Calculated properties

amorphous In-Ga-Zn-O (In:Ga:Zn = 1:3:2), Ga atom (bonded to 5 O at 1.83 to 2.18 Å), quenched structure 6, no defects by r²SCAN (remark: such values missed their lab check; a learned potential made the glass) => C_Q(⁷¹Ga) -24.4 MHz, EFG asymmetry parameter η 0.66
alpha-cristobalite SiO₂ (101) surface carrying 4.9 × 10¹⁴ single silanols/cm², band of the Si-O stretch of O bonded to Mo and Si (mixed with the Mo-O stretch of O bonded to Mo and Si; one mode per cell) at the reacting site after the step O-MoCl4* + H2S → O-MoCl3(SH)* + HCl (earlier: MoCl5 binds at O-H and loses Cl as HCl), 1.6 nm² per periodic cell by r2SCAN+rVV10 (remark: such values missed their lab check in r2SCAN+rVV10; the product may have lower forms) => harmonic normal-mode frequency 950 cm⁻¹, harmonic wavenumber with deuterium substituted for hydrogen 950 cm⁻¹
β-Si₃N₄, O in an interstitial position next to O in an interstitial position, total magnetic moment 0 μB for q = -2 and 1 μB for q = -3, metastable configuration at q = -2 by DD-r2SCAN (remark: one charge is never the lowest (negative U); the pair isn't bound at some charges) => mass-weighted structural difference ΔQ = (Σ mi ΔR_i²)^½ between charge states -2 and -3 4.12 amu^½ Å, maximum atomic displacement between charge states -2 and -3 0.50 Å
the reaction CH3CH2OH* → CH3CH2O* + H* on Mo(110) precovered with 1.7 C6H6 per nm², 1.75 nm² cell by r2SCAN+rVV10//rev-vdW-DF2 (remark: the same calculation in rev-vdW-DF2 missed its lab check on clean surfaces' barriers) => reaction barrier measured from the adsorbed reactant 0.12 eV, reverse barrier referenced to the products adsorbed separately 1.92 eV
4H-SiC (P6₃mc), Ag substitutional on Si, 4H polytype, charge -1, spin 1, on the hexagonal site of Si, about C3v symmetry, nucleus: Si with 4 C at 1.83 to 1.89 Å, 1.83 Å from the atom with the most spin, mean of 3 alike by DD-PBE0 on HSE06 geometries (remark: the isotropic part lacks core polarization) => isotropic hyperfine constant a(²⁹Si) 8.90 MHz, ²⁹Si dipolar hyperfine coupling T (A∥ = a_iso + 2T) 0.17 MHz
second transition state in the aqueous cleavage of the Si-Si bond of SiH2-Si on an edge of a ten-atom cage cut from silicon and capped with H, as on a (100) face (a cluster model of silicon) by water (helped by H3PO4), 3 further explicit waters, etchant at 1 mol/L, direct path with no adduct; at this point: 2 H transfers by B3LYP-D4/C-PCM => Si–Si_LG distance (LG: leaving group) 4.156 Å, magnitude of the imaginary frequency ν‡ 774 cm⁻¹
alpha-Al2O3 (R-3c), C on Al's site next to interstitial H, in its lowest form at each charge by DD-r2SCAN (remark: depends on the cell's size; not checked against measurements) => (2+/0) CTL above the VBM 4.38 eV, pressure dependence of the (+2/0) level above EV, d(ET − EV)/dP -16 meV/GPa, rate of change with pressure of EC − ET for the (+2/0) level 66 meV/GPa
wurtzite AlN (P63mc), Al on N's site, net spin 3 μB at charge +1 and 2 μB at charge 0 by HSE06 + one-dimensional multiphonon theory (remark: the carrier changes its orbital on the way; from an extrapolated curve; other routes probably dominate; such values missed their lab check badly, and real capture can be far faster) => direct multiphonon-emission cross section for conduction-band electron capture at 300 K, q = +1 2.4e-18 cm², direct multiphonon-emission cross section for conduction-band electron capture at 150 K, q = +1 1.7e-18 cm², direct multiphonon-emission cross section for conduction-band electron capture at 450 K, q = +1 5.1e-18 cm², nonradiative electron capture coefficient at 300 K, direct multiphonon emission, for a center initially in charge state +1 5e-11 cm³/s, activation energy of the electron capture cross-section near 300 K, charge state +1 0.04 eV
amorphous In-Ga-Zn oxide (In:Ga:Zn = 3:2:1), Zn atom (bonded to 4 O; 3.05 Å from the defect) at an O vacancy (charge 0; the missing O was bonded to 2 In, 1 Ga and 1 Zn; nearest metals Ga at 1.5 Å, In at 2.1 Å, In at 2.6 Å, Zn at 2.9 Å and Zn at 3.0 Å) by HSE06 on r2SCAN geometries (remark: such values missed their lab check; a learned potential made the glass) => C_Q(⁶⁷Zn) 31.0 MHz
clean InP(110), O atom (bonded to Ru, and to P of the surface; one of 2 alike) of intact adsorbed RuO4, coverage 0.68 × 10¹⁴ cm⁻² by r2SCAN ΔSCF on r2SCAN+rVV10 geometries (remark: not checked against measurements; partly dissociated, with a bond stretched by over 18%; at best metastable, as a reacted form is lower) => ΔBE(O 1s) vs. O bonded to Ru in RuO₄(g) -4.28 eV, initial-state contribution to the O 1s core-level shift relative to O bonded to Ru in gas-phase RuO₄ -2.52 eV, screening contribution to the O 1s binding energy shift with respect to O bound to Ru in gaseous RuO₄ -1.76 eV
monoclinic HfO2 (P21/c), Sr on Hf's site next to interstitial Cu, charge +1 by r²SCAN (remark: such values missed their lab check) => O 1s initial-state CLS (binding-energy scale, perfect-crystal reference) of one atom at a distance of 1.4 Å from the defect centre 1.08 eV, O 1s initial-state CLS (binding-energy scale, perfect-crystal reference) of one atom at a distance of 1.5 Å from the defect centre 1.19 eV, O 1s initial-state CLS (binding-energy scale, perfect-crystal reference) of one atom at a distance of 2.4 Å from the defect centre -0.14 eV, O 1s initial-state CLS (binding-energy scale, perfect-crystal reference) of one atom at a distance of 2.7 Å from the defect centre -0.42 eV, O 1s initial-state CLS (binding-energy scale, perfect-crystal reference) of one atom at a distance of 2.9 Å from the defect centre -0.21 eV, O 1s initial-state CLS (binding-energy scale, perfect-crystal reference) of one atom at a distance of 3.0 Å from the defect centre 0.28 eV
Si(100)-(2×1), with one F on each dimer atom, N atom (bonded to 2 C and Hf; N-C 1.45 Å, N-Hf 2.06 Å) of intact adsorbed HfCp(NMe2)3, coverage 0.85 per nm² by r2SCAN+rVV10 (remark: partly dissociated, with a bond stretched by over 18%; at best metastable, as a reacted form is lower) => z coordinate relative to the highest non-hydrogen atom of the slab without adsorbate 3.2 Å
gaseous ZrH, name: zirconium monohydride by PBE0-D3(BJ)//ωB97X-D3(BJ) (remark: a ground state's spin is unsure) => adiabatic electron affinity (EA_a) 0.62 eV
SiO2 on the polar faces of GaN, O atom (bonded to 1 Si at 1.60 Å and 1 Ga at 1.80 Å with an angle of 119°; 5.8 Å from the defect's centre; 1.1 Å into the amorphous SiO2 from the interface at the Ga face (0001) of GaN) at an O vacancy with added H (charge +1; 0.9 Å into the amorphous SiO2 from the interface at the Ga face (0001) of GaN) in a stack by r2SCAN ΔSCF on HSE06 geometries (remark: atoms' shifts narrowly missed their lab check; one small model of the interface) => O 1s chemical shift from the average binding energy in the bulk-like region of the amorphous SiO₂ in the absence of the defect -1.21 eV
fcc Cu Σ17(410)[001] STGB with a solute Ga atom, 1 solute atom per 0.79 nm² by r²SCAN (remark: only its sign was checked against measurements) => Rice-Wang strengthening energy per solute atom (positive = strengthening, negative = embrittling), solute in its most stable site on either fracture surface -0.32 eV, change in the Griffith work of interfacial separation due to the solute (most stable site on either fracture surface) -0.06 J/m²
unsupported monolayer h-BN, recoil ejection of N from the surface, N recoil of 20.71 eV, one trajectory, polar 25° from the outward normal, azimuth random among open directions, N outermost with 3 bonds to surface B atoms, 4.06 nm² cell, 0 K by r2SCAN molecular dynamics => potential energy change at 3.8 fs 2.57 eV, potential energy change at 7.41 fs 6.39 eV, potential energy change at 10.92 fs 9.30 eV, potential energy change at 16.1 fs 11.62 eV, potential energy change at 22.26 fs 14.01 eV, potential energy change at 29.6 fs 15.56 eV